DFT results

## trigonal Nb₄TaZrN₆ in P3m1, trigonal
LDA results
electronic DOS in a window of about ±0.4 eV centered on the Fermi energy: 0.450 states/eV per atom

## tetragonal Ni₉Pt₂Fe in P4/mmm, tetragonal, +1% uniaxial strain along [001]
GGA-PBEsol results
electronic DOS in a window of about ±0.4 eV centered on the Fermi energy: 1.301 states/eV per atom
spin polarisation in the vicinity of the Fermi level: -55.41 %
largest local spin magnetic moment μ_spin: 2.856 μB

## monoclinic Al₈Mo₃ in C2/m, monoclinic, -1% uniaxial strain along [010]
r²SCAN results
electronic DOS in a window of about ±0.4 eV centered on the Fermi energy: 0.168 states/eV per atom
strain energy: 1.005 meV/atom
σ_uniaxial (tensile > 0): -2.128 GPa

## trigonal Bi₃Sn₂Ag₃Au₇ in P3m1, trigonal, at 1.5 GPa
GGA-PBEsol results
electronic DOS in a window of about ±0.4 eV centered on the Fermi energy: 0.353 states/eV per atom

## monoclinic FeTi₄S₈ in C2/m, monoclinic, at 5 GPa
r²SCAN results
electronic DOS in a window of about ±0.4 eV centered on the Fermi energy: 0.421 states/eV per atom

## Sn4SSe7 in P3m1, on the lattice of Mo4SSe7
r²SCAN results
remark: doubtful
electronic DOS in a window of about ±0.4 eV centered on the Fermi energy: 0.606 states/eV per atom

## hexagonal VBiS₄ in P6̄m2, hexagonal, spins alternating (0001) planes
GGA-PBE results
electronic DOS in a window of about ±0.4 eV centered on the Fermi energy: 0.766 states/eV per atom
largest local spin magnetic moment μ_spin: 0.000 μB

## Fe7PdB4 in Amm2, at 2.5 GPa
r²SCAN results
electronic DOS in a window of about ±0.4 eV centered on the Fermi energy: 0.442 states/eV per atom
spin polarisation in the vicinity of the Fermi level: -39.09 %
largest local spin magnetic moment μ_spin: 2.601 μB